Simulation summary

Crystal & Case & Method & Remark & Shift of the fourth-lowest sublevel of the split conduction band minimum upon doping [eV] & Spectral weight of the 4th-lowest sublevel of the split conduction band minimum [%] & Shift on doping of the fifth-lowest level into which the conduction band edge splits [eV] & Spectral weight of the fifth-lowest level into which the conduction band edge splits [%] \\
\hline
2H-WS2 (P63/mmc) with Ru on 4.17% of the W sites (7.7×10²⁰ cm⁻³) & bulk layered crystal, periodic array of neutral dopants, at the undoped r2SCAN+rVV10 lattice, site symmetry mm2, no spin-orbit coupling & LAK on r²SCAN+rVV10 geometries & not checked against measurements; another form is close in energy, and other methods may prefer it & 0.034 & 20 & 0.274 & 11 \\